1. ScTe₄ (No. 124): r2SCAN+rVV10 energy of formation -0.65 eV/atom
2. Au₂ClCs₆F₃ (No. 12): r2SCAN+rVV10 energy of formation -1.91 eV/atom
3. Ir₅PtTi₆ (No. 12): r²SCAN energy of formation -0.94 eV/atom
4. TlReCl4 (P-1): r2SCAN+rVV10 energy of formation -1.01 eV/atom